First-principles data

r²SCAN+rVV10 predicts that distorted cubic TaN(100), bare, with adsorbed TiBr4 (molecularly adsorbed at 0.65 per nm²) (remark: the thin slab distorts; the surface is metastable, as it has a lower form) has a d_min(Ti_ads-Ta_surf) of 2.80 angstrom, a d_min(Br_ads-Ta_surf) of 2.62 angstrom, a d_min(Ti_ads-N_surf) of 2.03 angstrom and a largest Δr(Br–Ti) upon adsorption of 0.308 angstrom.